bare TiN(100), reaction Mo(NMe2)4 → C8H23MoN4* + H* (by C-H scission, on the surface's metal atoms; Mo(NMe2)4 = tetrakis(dimethylamido)molybdenum) at a full inhibitor layer of butanethiol (bound by BuSH → C4H9S* + ½ H2; 5.6 per nm²), less one molecule per cell,, 1.78 nm² cell
functional: optB88-vdW//r2SCAN+rVV10
remark: not checked against measurements; from a constrained structure, not a true saddle; the inhibitors move aside, over an unknown barrier; the reference layer relaxed to a lower form
transition-state energy (relative to the separated reactants): 3.13 eV
shift of the transition-state energy by the inhibitor (inhibited less uninhibited surface, each at its best site): 5.80 eV

silicon (Si) [No. 227], Ni_i at the 90° Shockley partial, Burgers vector 1/6⟨112⟩, line along ⟨110⟩, glide plane (111), core structure: glide set, with the double-period reconstruction, one defect per 15.4 Å of line
functional: dielectric-dependent r2SCAN hybrid on r2SCAN geometries
remark: the same calculation in r2SCAN missed its lab check
binding energy to the dislocation (positive if they attract, charge 0): 0.63 eV

tetragonal zirconia, silver-on-zirconium substitution
functional: DD-RSH-CAM
zero phonon line (electron capture at charge -2): 3.92 eV
relaxation energy (electron capture at charge -2): 1.45 eV
mean phonon energy (electron capture at charge -2): 57 meV
lower bound on the Huang Rhys factor (electron capture at charge -2): 25.6
classical barrier to nonradiative capture (electron capture at charge -2): 1.05 eV
emission peak if radiative (electron capture at charge -2): 2.47 eV

4H-SiC(0001) slab whose top-layer Si atoms are each capped with a single H, etch step (*C)3SiH + HCl(g) → (*C)2SiHCl + *CH (HCl breaking the Si-C back bond), computational cell spanning 0.98 nm² in the surface plane
functional: r2SCAN+rVV10
remark: not checked against measurements; on the hexagonally stacked one of this polytype's two terraces
adsorption energy before reaction (negative if bound): -0.11 eV
reaction energy (from the separated reactants to the product): 1.10 eV

a-SiC:H with 42 at.% H (modeled as Si40C44H60), reaction Si-C + NH3 → Si-NH2 + H-C of one molecule with one Si-C bond, at one 1.91 Å bond picked for a low transition state and for a low product, with the attacked Si bonded to 1 H and 3 C, and the leaving C to 1 H and 3 Si at angles of 101°, 103° and 131° to the bond
functional: r2SCAN+rVV10
remark: not checked against measurements; the glass is a bond-switching model
energy of the molecule beside the bond before it reacts (relative to the free gas and the empty glass): 0.02 eV

bixbyite indium oxide [No. 206], vacant indium site, charge +2, spin 3/2, on the In site with 6 O at a mean 2.19 Å, about C2 symmetry, nucleus: In with 6 O at 2.15 to 2.24 Å, 4.79 Å from the atom with the most spin
functional: PBEsol on HSE06 geometries
remark: a lower, rearranged state exists; the state is in doubt; the ground state is unsure; not a gapped ground state in this method
net spin on the atom (in its Voronoi cell): 0.000 electrons

SiHBr* → SiBr* + H* reaction on ZrSi2(021)
functional: non-spin-polarized r2SCAN+rVV10//rev-vdW-DF2
remark: the same calculation in rev-vdW-DF2 missed its lab check; these minima needn't be the lowest
forward barrier from the local minimum just before the transition state: 0.271 eV
reverse barrier from the local minimum just after the transition state: 0.191 eV

single Hf atom on free-standing monolayer 1H-MoSe2 with a single Mo vacancy
functional: r2SCAN+rVV10
remark: this method missed its lab check
binding energy (at its deepest site, against the free atom, positive if bound): 13.40 eV
energy relative to the free atom (at the transition state for passing through): -6.69 eV
energy relative to bulk Hf (at its deepest site): -6.71 eV
energy relative to bulk Hf (at the transition state for passing through): 0.00 eV
energy relative to an adatom on the pristine sheet (at its deepest site): -11.08 eV
energy relative to an adatom on the pristine sheet (at the transition state for passing through): -4.37 eV

one Y atom on free-standing monolayer 1H-MoTe2 with two Te vacancies, one in each face and as close as they can be, at the transition state for passing through
functional: r2SCAN+rVV10
distance from the sheet's mid-plane: 1.81 Å
Bader charge of Y: 1.59 e
Hirshfeld moment of Y: 0.23 μB
net spin moment: 1 μB
shortest Y-Mo distance: 2.91 Å
shortest Y-Te distance: 3.07 Å

HZO (HfZrO4) [No. 7], silver-on-hafnium substitution, polar orthorhombic phase, Hf and Zr in alternate (001) planes, charge -3, atom: Hf with 7 O at 1.95 to 2.27 Å, 3.7 Å from the defect
functional: PBEsol ΔSCF on r2SCAN geometries
remark: such values missed their lab check, which had only other elements; the frozen core may make Hf's shifts 10 to 20% too large
core-level Hf 4f binding-energy shift (relative to the perfect crystal): -0.65 eV

amorphous In-Ga-Zn-O (In:Ga:Zn = 1:2:1), O atom (bonded to 1 In, 1 Ga and 2 Zn; 3.21 Å from the defect) at interstitial H (charge -1; as a hydroxyl; nearest metals Ga at 2.4 Å, In at 2.5 Å, Ga at 2.8 Å, Ga at 2.9 Å and In at 3.0 Å)
functional: LAK on r2SCAN geometries
remark: such values missed their lab check; a learned potential made the glass; it may ionize in a larger cell; metals trap two of the electrons, and in HSE06 such forms are almost never as stable as charge +1; includes a lasting rearrangement of the glass
quadrupole coupling C_Q of ¹⁷O: 2.24 MHz

fluorinated β-Ga2O3(010), with 11.6 F per nm², ligand transfer F* + SiCl4 → Cl* + SiFCl3, which hands Cl to a top Ga atom (originally bonded to 3 F and 2 O), 1.37 nm² cell
functional: ωB97M-V//r2SCAN+rVV10
remark: r2SCAN+rVV10 missed its lab check on barriers; includes a rearrangement after desorption; the surface is metastable, as it has a lower form
overall barrier (largest rise from any state to a later one, desorption included): 0.39 eV

gaseous CF2CFCF
functional: ωB97M-V//ωB97X-D3(BJ)
remark: not checked against measurements
adiabatic electron affinity: 1.49 eV

MoTaN [No. 129], r²SCAN geometry
functional: HSE06 + Boltzmann transport with a constant mean free path
remark: the same calculation in r2SCAN missed its lab check; the lattice has imaginary phonons at 295 K in one or more functionals; so anisotropic that a polycrystal's value can lie far from the mean
ordinary weak-field Hall coefficient at 295 K (negative if electron-like) (field along a): -3.35 ×10⁻¹⁰ m³/C
ordinary weak-field Hall coefficient at 295 K (negative if electron-like) (field along c): -1.51 ×10⁻¹⁰ m³/C
ordinary weak-field Hall coefficient at 295 K (negative if electron-like) (averaged over directions): -2.74 ×10⁻¹⁰ m³/C

HfSiO4 in the amorphous state, reaction Si-O + H2 → Si-H + H-O of one molecule with one Si-O bond, single typical site: bond length 1.61 Å, Si under attack with 4 O neighbors, departing O with 2 Si neighbors and a bond angle of 136°
functional: PBE0-D3(BJ) on r2SCAN+rVV10 geometries
remark: the same calculation in r2SCAN+rVV10 missed its lab check on reaction energies; a learned potential made the glass; other bonds change too; the search is unsure in glasses with a metal; the attacked bond doesn't fully break
reaction energy (from the free gas and the empty glass, negative if favourable): 1.75 eV

Sb on Ga's site in free-standing monolayer GaTe
functional: r2SCAN+rVV10
remark: such values missed their lab check
transition level above valence band (+2/+1): -0.24 eV
transition level below conduction band (+2/+1): 2.09 eV
transition level relative to the vacuum level (+2/+1): -5.78 eV
transition level above valence band (+1/0): 0.41 eV
transition level below conduction band (+1/0): 1.44 eV
transition level relative to the vacuum level (+1/0): -5.13 eV

isolated neutral P–La diatomic system, lowest state found, positive when the dipole vector (− to +) points toward La
functional: scalar-relativistic r2SCAN
dipole moment (2 Å apart): 5.74 D
dipole moment (2.2 Å apart): 7.12 D

zinc blende gallium phosphide [No. 216], oxygen-on-phosphorus substitution, overall spin moment 1 μB when the defect charge is 0, 0 μB when it is -1
functional: HSE06
mass-weighted displacement ΔQ between the charge states (0/-1): 8.33 amu^½ Å
largest displacement of an atom between the charge states (0/-1): 0.71 Å

gas-phase dissociative ionization e⁻ + TaF4(OSiMe3) → TaF3(OSiMe3) + F⁺ + 2 e⁻
functional: B2GP-PLYP-D3(BJ)//ωB97X-D3(BJ)
remark: not checked against measurements
thermochemical threshold energy at 0 K: 23.54 eV

scandium trialuminide (Al3Sc) [No. 221], randomly distributed Al vacancies, Al-site fraction 4%, overall site fraction 2.9/100
functional: r2SCAN on PBEsol geometries
density of states at the Fermi level: 0.31 states/(eV atom)

an O vacancy near the interface of amorphous Al2O3 on amorphous InGaZn4O7, 2.1 Å into the amorphous Al2O3 from interface 2, total charge +1, reaction: H in the O vacancy → the vacancy + H on a nearby anion
functional: r2SCAN
remark: one path at one site in one model; the reactants have a lower arrangement; only H's modes are counted; not checked against measurements
zero-point correction to the forward barrier (with hydrogen): -0.061 eV
zero-point correction to the forward barrier (with deuterium): -0.043 eV
zero-point correction to the reverse barrier (with hydrogen): -0.171 eV
zero-point correction to the reverse barrier (with deuterium): -0.121 eV
zero-point correction to the reaction energy (with hydrogen): 0.110 eV
zero-point correction to the reaction energy (with deuterium): 0.078 eV

amorphous In-Ga-Zn oxide (In:Ga:Zn = 1:3:2), H atom (neighbours Zn at 1.62 Å (which has 3 O), In at 2.17 Å (4 O); nearest O at 2.25 and 2.39 Å) at interstitial H (charge 0; as H on metal; nearest metals Zn at 1.6 Å, In at 2.2 Å, Ga at 2.5 Å, Ga at 3.1 Å and Ga at 3.2 Å)
functional: r2SCAN
remark: a learned potential made the glass; the structure isn't a minimum in HSE06; this form is never the stable one in HSE06
isotropic ¹H hyperfine coupling: 255 MHz
principal ¹H hyperfine value (smallest in size): 254 MHz
principal ¹H hyperfine value (middle in size): 255 MHz
principal ¹H hyperfine value (largest in size): 256 MHz

RhHF + F⁻ channel of DEA to gaseous RhHF2
functional: CCSD(T)//ωB97X-D3(BJ)
remark: not checked against measurements
thermochemical threshold energy at 0 K: 0.62 eV

a-HfO2 (6.7 OH/nm²), reaction O-H* + Hf(MeCp)2Me2 → O-Hf(MeCp)2Me* + CH4 (Hf(MeCp)2Me2 = dimethylbis(methylcyclopentadienyl)hafnium) at a full inhibitor layer of (dimethylamino)trimethylsilane (bound by SiMe3(NMe2) + H* → SiC3H9* + C2H7N; 2.5 per nm²), less one molecule per cell,, cell footprint 1.19 nm²
functional: rev-vdW-DF2//r2SCAN+rVV10
remark: not checked against measurements; one patch of a glass that a learned potential made; other bonds change too
reaction energy (from the separated reactants to the adsorbed products): -2.19 eV
reaction energy (from the separated reactants to the separated products): -2.04 eV